## RbKBa4Bi2O10 [C2/m]
r2SCAN+D4 results
one-third of the trace of the high-frequency dielectric tensor: 3.954
long-wavelength index of refraction (isotropic average): 1.988

## TiMo2, (110)-cut slab, about 11 Å thick, with tantalum in place of the outermost titanium
HSE12s+SOC results
remark: doubtful
DOS within ~0.2 eV of EF: 0.594 states/eV per atom

## La2PtSi2(010) surface [C2/m], 4.3 Å thin film
HSE results
electron work function: 2.4 eV

## La3Rh2In3(010) surface [C2/m], 7.2 Å thin film
GGA-PBEsol results
calculated bandgap: 0.0 eV

## LaAl [Cmcm], Cd on the Al site (4-fold site), Cd doping level: 25%
GGA-PBEsol results
DOS within ~0.4 eV of EF: 0.740 states/eV per atom

## Sc2NO(001) surface [C2/c], 8.9 Å thin film
GGA-PBEsol results
surface energy per unit area: 1.4 J/m^2

## MnNiCl6 [P-31m]
LC-ωPBE results
calculated largest spacing between adjacent energy levels near the Fermi level: 6.738 eV
calculated E_gap (HOMO-LUMO): 6.738 eV
maximum local spin moment: 3.146 Bohr magnetons

## Mg2SiO4 [Cmc21], W on the Si site, 1-in-10 replacement
mBEEF results
remark: doubtful: it includes the strain energy of another functional's geometry
ΔE_sub: 4.1 eV

## Mg3MoN4 [C2/m], neutral N vacancy (site 2 of 3), 48-atom simulation cell
GGA-PBEsol results
total magnetic moment per cell: 0.999 Bohr magnetons

## SnGe3SeTe3 [Cm], neutral antisite Ge on the Sn sublattice, 48-atom simulation cell
HSE results
calculated largest spacing between adjacent energy levels near the Fermi level: 0.475 eV
calculated E_gap (HOMO-LUMO): 0.475 eV

## BaAu2Sn [R-3m], Zn on the Au site, 1-in-16 replacement
r²SCAN results
ΔE_sub: 0.5 eV

## Cu2SbTe3(010) surface [Cc], 22.0 Å thin film
HSE results
calculated bandgap: 0.0 eV